DFT results

Within LDA, substitutional Pb on the In site (PbIn) (4-fold site) in CaIn5O8 (F-43m) (site fraction 1/20) is found to have an electronic density of states near the Fermi level (within about 0.4 eV) of 0.076 states/eV per atom. Within PBEsol, a neutral Ge-on-Si antisite (GeSi) (site 2 of 3) in ordered Sn0.375Ge0.4375Si0.1875 (Pm) (32-atom simulation cell, with respect to the elemental phases) is found to have a formation enthalpy of -0.13 eV. Substitutional Ag on the Mg site (AgMg) in MgY2Te4 (I41/amd) (site fraction 1/4) was studied in MACE-MPA-0 (machine-learned potential), where its substitution energy equals 1.42 eV. Within LDA, the (10-11) surface of ZrTa2Ir2Ga2 (R-3m) (11.1 Å slab) (remark: doubtful: it includes the strain energy of another functional's geometry) is found to have a surface energy γ of 2.63 J m⁻². Within PBEsol, substitutional Ga on the B site (GaB) in CuHg2BSe4 (I-4) (site fraction 1/5) is found to have a substitution energy of -1.22 eV. A neutral S vacancy (VS) (site 5 of 5) in ordered Hf0.75Zr0.25S1.25Se0.75 (P3m1) (supercell of 36 atoms) was studied in rVV10 (remark: doubtful: the moment doesn't fit the electron count, so bands are partly filled on this k-mesh), where its net μ_spin per cell equals 1.399 μB and its largest atomic spin magnetic moment equals 0.197 μB. Substitutional Pt on the Pd site (PtPd) (4-fold site) in BaPd2P2 (Cmme) (site fraction 1/12) was studied in vdW-DF (remark: doubtful: it includes the strain energy of another functional's geometry), where its substitution energy equals -0.02 eV. Within PBEsol, Sc4SiTe3 (P2/c) is found to have an electronic density of states near the Fermi level (within about 0.4 eV) of 0.439 states/eV per atom. Within v2-sregTM, the (10-10) surface of ordered YPt2In0.5Ga0.5 (P-3m1) (11.5 Å slab) is found to have an electronic density of states near the Fermi level (within about 0.2 eV) of 0.516 states/eV per atom. The (10-10) surface of CuIn (P6/mmm) (10.7 Å slab) was studied in PBEsol, where its surface energy γ equals 1.05 J m⁻². Within HSE06, the (110) surface of LaTaO4 (Cmc21) (11.4 Å slab) is found to have an ionization potential (IP) of 6.66 eV. Within r2SCAN, a neutral Nb vacancy (VNb) (next to 12 Co and 4 Nb) in ordered Ta0.25Nb0.75Co2 (P3m1) (supercell of 36 atoms) is found to have a mean outward relaxation of the nearest neighbours around the defect of -0.045 Å and a largest displacement of a host atom of 0.225 Å.